| Crystal | Case | Method | Remark | Result |
|---|---|---|---|---|
| Si dangling bond back-bonded to three Si atoms near the HfO2/Si(001) interface | 0.7 Å into the Si from interface 2, the lower (001) face of Si against HfO2, total charge 0, reaction: Si-H + HF → Si-F + H2 | r2SCAN + harmonic transition-state theory | one path at one site in one model; only H's modes are counted, with one too many at the saddle; no tunnelling; not checked against measurements | forward kinetic isotope effect, kH/kD, at 125 °C 2.1; forward kinetic isotope effect, kH/kD, at 400 °C 1.5; factor by which the reverse reaction is faster with hydrogen than with deuterium at 125 °C 1.4; factor by which the reverse reaction is faster with hydrogen than with deuterium at 400 °C 1.4 |
| SiO2(101) (α-cristobalite, 4.9 single silanols/nm²) | gain peak (mostly the O-H stretch of OH bonded to Ir and Si) in the infrared difference spectrum (after less before, reacting groups only, field normal to the surface, 20 cm-1 line width) of the step O-H* + Ir(EtCp)(cod) → O-Ir(cod)* + EtCpH (cod = 1,5-cyclooctadiene), 1.6 nm² cell | r2SCAN+rVV10 | not checked against measurements; the product may have lower forms | IR intensity increase ΔI per cell, as one line of the same peak height 17 km/mol |
| pristine (100) facet of Cu | ordered monolayer of the phosphonic acid C12H11O3P (R-PO(OH)2 → RPO3H* + ½ H2, R = biphenyl-4-yl) | r2SCAN+rVV10 on rev-vdW-DF2 geometries | not checked against measurements; a small difference, which magnifies errors | reaction energy per additional molecule as coverage goes from 3.94 to 4.51 nm⁻² (negative if favourable) -1.9 eV |
| a Si dangling bond (backed by one Ge, one O and one Si) with P in place of the Si near the interface of SiO2 on Si0.5Ge0.5(001) strained to Si | 0.7 Å into the Si0.5Ge0.5 from interface 2 | HISS | one site in one model; shallow levels aren't counted | charge state stable throughout the band gap of Si0.5Ge0.5 0.00 e |
| gas-phase reaction Si(CH3)2(N(CH3)2)2 + Si(NH2)(OSiH3)3 → Si(CH3)2(NH2)(N(CH3)2) + Si(OSiH3)3(N(CH3)2) | second reactant: a molecular model of an amino group on oxide; surface modeled: silicon oxynitride | r2SCAN-D4//ωB97X-D3(BJ) | not checked against measurements | reaction enthalpy ΔHr (298 K) -0.5 kJ/mol |
| Si dangling bond with three N back-bonds where P replaces the Si, near the Si3N4/Al0.25Ga0.75N interface on the polar faces | 5.1 Å into the amorphous Si3N4 from interface 2, the N face, (000-1), of Al0.25Ga0.75N against Si3N4 | r2SCAN | one site in one model; a metastable level in HSE06; the glass itself may hold the carrier; the defect moves or rebonds away from this site; a nearby site is lower; a lower state of another sort isn't counted; the same calculation in HSE06 missed its lab check | (+2/+1) charge transition level above the VBM of Al0.25Ga0.75N 0.83 eV |
| Br/Al(110) at a coverage of 8.9 atoms/nm² | recoil ejection of AlBr2 from the surface, kick along the outward normal to the group AlBr2 as a whole, which has 2 Al-Br bonds to the surface and whose Al lies 1.16 Å below the highest atom, 0.90 nm² cell at 0 K | r2SCAN molecular dynamics | this method missed its lab check on differences between elements' cohesive energies; the threshold for a recoil of one of its atoms alone could be quite different | Eth for ejection of Al as AlBr3 2.96 eV |
| tetragonal (P42/nmc) ZrO2 with N on 1.56% of the anion sites and F on 1.56% of the anion sites | stress-free, Zr32O62NF cell | r2SCAN+rVV10 | this method missed its lab check | energy above the polar orthorhombic phase (Pca2_1) 31.2 meV per formula unit |
| amorphous In-Zn mixed oxide with a molar In-to-Zn ratio of 1:5 | 15 O atoms (those within 4 Å of the defect) at an O vacancy with one H 2.2 Å away (charge -1; as H on metal; the missing O was bonded to 4 Zn; the metals nearest to the vacant site are Zn at 1.6 Å, Zn at 1.6 Å, Zn at 1.9 Å, Zn at 2.3 Å and Zn at 3.4 Å) | r2SCAN | not checked against measurements; a learned potential made the glass; it may ionize in a larger cell; metals trap two of the electrons, and in HSE06 such forms are almost never as stable as charge +1; without the cell's charged background, about 0.2 eV higher per unit of positive charge | mean O 1s ΔBE (initial state, same atoms, defective minus defect-free) -0.14 eV |
| bare Si(100), with buckled dimers (p(2×2)) | one impact of a neutral 35 eV Ar atom, incident along the normal, aimed at a point 0.1 Å from the middle of the widest gap between the top atoms, on a line that passes 2.00 Å from Si 1.4 Å below the top and 0.10 Å from Si 2.7 Å below the top, slab at 0 K, depths below the host's highest atom, negative above it | r2SCAN molecular dynamics | one trajectory, not a mean | instantaneous slab kinetic energy (t = 1 fs) 0.00 eV; instantaneous slab kinetic energy (t = 6 fs) 0.00 eV; instantaneous slab kinetic energy (t = 11 fs) 0.00 eV; instantaneous slab kinetic energy (t = 16.1 fs) 0.01 eV; instantaneous slab kinetic energy (t = 21.3 fs) 0.12 eV; instantaneous slab kinetic energy (t = 26.9 fs) 1.22 eV |
| Si–N bond-breaking reaction between H2F3⁻ and a cluster mimicking silicon nitride (Si(NHSiH3)(NH2)2-NH2) under aqueous conditions | 3 further explicit waters, etchant at 1 mol/L, associative path | r2SCAN-D4/SMD//B3LYP-D4 | this method missed its lab check; the change with temperature is unreliable; ωB97M-V's Si-N barriers are far below those from measured etch rates | log10(k_Eyring/s⁻¹) per bond at 80 °C with 1 mol/L etchant 8.9 |
| OH/H-terminated AlN(10-10) (one OH on each surface Al, one H on each surface N) | band of the bend of NH bonded to three Al (mixed with the Mo-O stretch of O bonded to Mo; the highest in wavenumber of 3 such; one mode per cell) at the reacting site after the step O-H* + MoO2Cl2 → O-MoO2Cl* + HCl, 0.9 nm² cell | PBEsol | the product may have lower forms | wave number (harmonic) 970 cm^-1 |
| Ni dissolved interstitially in a-SiCN:H with 21% H | mean over cells' lowest sites | DD-PBE0 on r2SCAN geometries | not checked against measurements; the glass is a bond-switching model; the guest binds to a flaw of the glass in some cells; charge or spin leaves the guest in some cells | (+2/+3) level relative to the valence band maximum 0.52 eV |
| Ge | V_Ge-H_i complex, at the measured lattice, charge -2, spin 1/2, about Cs symmetry, nucleus: H with 1 Ge at 1.55 Å, part of the defect, 2.64 Å from the atom with the most spin | r2SCAN on HSE06 geometries | probably depends on the cell's size; sensitive to the k-mesh | ¹H Fermi contact coupling -0.41 MHz; ¹H anisotropic hyperfine constant b (A∥ = a + 2b) -1.44 MHz; site spin magnetisation (Voronoi-cell integration) 0.024 electrons |
| hydroxylated α-Al2O3(0001), with 15.3 bridging OH per nm² | loss peak (mostly the antisymmetric C-H stretch of CH3 bonded to N) in the infrared difference spectrum (after less before, reacting groups only, field normal to the surface, 20 cm-1 line width) of the step O-H* + O-SiMe2(NMe2)* → (O)2SiMe2* + HNMe2 (earlier: SiMe2(NMe2)2 binds at O-H and loses NMe2 as HNMe2), 1.4 nm² cell | r2SCAN+rVV10 | not checked against measurements; the product may have lower forms | magnitude of the negative IR difference peak per cell, as the intensity of one line of equal height 19 km/mol |
| gas-phase dissociative ionization e⁻ + Te(NEt2)(OH) → Te(OH) + NEt2⁺ (rearranged) + 2 e⁻ | - | ωB97M-V//ωB97X-D3(BJ) | not checked against measurements | thermochemical threshold Eth(0 K) 7.02 eV |
| HCOOH* → CHOH* + O* on Ru(0001) precovered with 4.9 C2H5/nm² | 1.02 nm² cell | harmonic transition-state theory on r2SCAN+rVV10//rev-vdW-DF2 | the same calculation in rev-vdW-DF2 missed its lab check on clean surfaces' barriers; the layer rearranges into a higher form than its reference, and a lower one may exist; an adsorbed state may be short-lived; the layer has a lower arrangement that the search missed; the barrier may be too high, as the path starts above the reactants' lowest state; the search may have missed a lower arrangement of the layer | 300 °C reverse rate constant per site at unit coverages, log10(k/s⁻¹) -2.2 |
| bare amorphous HfO2 | surface Hf atom (bonded to 5 O, and to O of the adsorbate; 1.9 Å below the adsorbate-free surface's top heavy atom) beside reacted H2O (split into OH (on Hf) and H (on O)), coverage 0.84 per nm² | PBEsol ΔSCF on r2SCAN+rVV10 geometries | its lab check passed, but had no case like this; one small patch, and a learned potential made the glass; its calibration, in a metal, may not carry over; other products may be lower; less sure for a transition metal in a compound | Hf 4f7/2 core-level binding energy (CLBE, from the surface's pre-adsorption vacuum level, aligned to one measured peak) 21.34 eV |
| V-for-W substitution in amorphous W64B20N16 | mean over sites | r2SCAN | a learned potential made the glass | QB(V) 1.08 e; V Bader volume 9.4 Å³; V magmom 0 μ_B; distance between V and the closest atom 2.00 Å |
| amorphous In-Zn mixed oxide with a molar In-to-Zn ratio of 2:1 | O atom (bonded to 2 In and 2 Zn; 3.15 Å from the defect) at an O vacancy holding one H (charge -1; as H on metal; the missing O was bonded to 4 In; nearest metals In at 1.7 Å, In at 2.4 Å, In at 2.5 Å, In at 2.5 Å and Zn at 2.8 Å) | LAK on r2SCAN geometries | such values missed their lab check; a learned potential made the glass; it may ionize in a larger cell; metals trap two of the electrons, and in HSE06 such forms are almost never as stable as charge +1; includes a lasting rearrangement of the glass | ¹⁷O QCC (C_Q) 1.11 MHz |
| ferroelectric o-phase (Pca21) Hf0.5Zr0.5O2 (001) layer between two grounded Mo (110) contacts | 8 cation planes thick, ordered alloy, bcc Mo strained to fit the film, abrupt single-domain model, polarization counted from cubic fluorite, with Sc in place of all the outermost cations and 1/2 O removed for each outermost cation at its top interface, polarized toward the top interface, at the interface that the polarization points away from | r2SCAN+rVV10 | not checked against measurements; the film became distorted at an interface | areal density of O(film)–Mo(electrode) contacts 18.9 per nm²; minimum d(O–Mo) across the interface (film O, electrode Mo) 2.07 Å; average O(film)–Mo(electrode) contact distance 2.19 Å; areal density of Hf(film)–Mo(electrode) contacts 12.6 per nm²; minimum d(Hf–Mo) across the interface (film Hf, electrode Mo) 2.93 Å; average Hf(film)–Mo(electrode) contact distance 3.39 Å |
| Al(CH3)2Cl* → Al(CH3)2* + Cl* on F-precovered, Al-terminated Al3Ti(110) (15.0 F/nm²) | 1.4 nm² cell | rev-vdW-DF2 | this method missed its lab check on clean surfaces' barriers; the layer has a lower arrangement that the search missed; the surface itself rearranges; the layer rearranges into a higher form than its reference, and a lower one may exist; may include a further rebuilding of the surface; only an estimate, as no saddle converged; it binds differently on the clean surface; the clean surface's value is doubtful | ETS(covered) − ETS(clean), both relative to the gas phase 0.06 eV |
| amorphous indium gallium zinc oxide with an atomic ratio of In:Ga:Zn = 3:2:1 | Zn atom (neighbours O at 1.93, 1.98, 1.99 and 2.02 Å; nearest metal In at 2.93 Å), defect-free, quenched sample 7 | LAK ΔSCF on r2SCAN geometries | not checked against measurements; a learned potential made the glass | Zn 2p BE shift vs. mean Zn BE of the defect-free film 0.24 eV |
| 3C-SiC | B_C-H_i complex, 3C polytype, charge +1, spin 1/2, about C2v symmetry, nucleus: Si with 3 C at 1.87 to 1.88 Å and 1 B at 2.01 Å, 2.01 Å from the atom with the most spin, mean of 2 alike | DD-PBE0 on HSE06 geometries | probably depends on the cell's size; the isotropic part lacks core polarization | isotropic part of the ²⁹Si hyperfine tensor 6.83 MHz; ²⁹Si anisotropic HFCC A_aniso (A∥ = A_iso + 2A_aniso) -9.84 MHz |